Calculated properties

- orthorhombic HfZrS$_2$O$_2$ in No. 65: LDA (remark: doubtful: it includes the strain energy of another functional's geometry) ΔH$_{mix}$ relative to HfZrO$_4$ (Cmmm) and HfZrS$_4$ (Cmmm) 84.68 meV per atom